We ran optB86b-vdW on rhombohedral terbium monobromide (space group R-3m) (remark: 4f moments left out) and found that its magnetic moment is 0.0 μB/atom.
We ran r²SCAN on rhombohedral In2Te6Zn3 (space group R3) and found that its magnetic moment is 0.0 μB/atom.
We ran r²SCAN on tetragonal AlPd14Si (space group P4/mmm) and found that its magnetic moment is 0.0 μB/atom.
We ran r2SCAN+U on Ba4Cu2Sc2O9 (space group Fmmm) and found that its magnetic moment is 0.0 μB/atom.
When MgPd2Si (space group Cmcm) is calculated with r2SCAN+rVV10, the magnetic moment is 0.0 μB/atom.
When monoclinic ordered Mg0.4Zn0.6Se (space group C2) is calculated with HSE06, the magnetic moment is 0.0 μB/atom.
When 1T-MnO2 (space group P-3m1) is calculated with r2SCAN+U, the magnetic moment is 1.0 μB/atom.
When rhombohedral KMn4Se8 (space group R-3m) is calculated with r²SCAN (remark: the magnetic order is undecided), the magnetic moment is 1.0 μB/atom.
We ran r2SCAN+rVV10 on orthorhombic NaO6Se2Y (space group Pna2_1) and found that its magnetic moment is 0.0 μB/atom.
When spessartine garnet Al2Mn3O12Si3 is calculated with r2SCAN+U (remark: the magnetic order is undecided), the magnetic moment is 0.0 μB/atom.
We ran r²SCAN on monoclinic MnS7Sc4 (space group Cm) and found that its magnetic moment is 0.0 μB/atom.
We ran r²SCAN on orthorhombic Au2Mg3Sc (space group Pmc2_1) and found that its magnetic moment is 0.0 μB/atom.